Au-Zn-In compound AuZnIn (F$\bar{4}$3m); r2SCAN, for the best-conducting or the mean polarisation; lowest plasmon energy for the electric field along the most conductive direction or averaged over directions: 8.54 eV